Computed values

crystal  system  theory  remark  IR intensity per cell with the field normal to the surface [km/mol]
(2×1) reconstruction of clean Si(001)  band of the umbrella of SiH3 bonded to Si (one mode per cell) at the reacting site after the step SiH4(g) → SiH3* + H* (at the two atoms of one dimer (bare Si and bare Si)), 2.4 nm² supercell  r²SCAN+rVV10  not checked against measurements; this method's intensities are noisy on Si and Ge, and weak ones by twofold or more; the product may have lower forms  120
amorphous SiO2 with a surface OH density of 4.1 nm⁻²  band of the Si-O stretch of OH bonded to Si (mixed with the motion of the slab's own bonds; one mode per cell) at the reacting site after the step O-H* + SiMe3Cl → O-SiMe2Cl* + CH4, 1.5 nm² supercell  rev-vdW-DF2  not checked against measurements; one small patch, and a learned potential made the glass; the product may have lower forms; less sure, as it couples to atoms that were held  41